Calculated properties

1. CaGeMg3N4(10-1) surface (space group Cm, no. 8): r2SCAN surface energy γ 1.43 J/m2
2. N3Sc3Zr (space group C2/m, no. 12), spin-orbit: if heavy: r2SCAN with the coupling to phonons r2SCAN electronic specific heat coefficient γ, including any spin-orbit correction 8.52 mJ/(mol K²)
3. CdCl6Mn2 (space group P-31m, no. 162): HSE06 calculated band gap 4.63 eV
4. Bi3S6Sc (space group R-3, no. 148): r2SCAN+rVV10 V/N 26.0 Å3/atom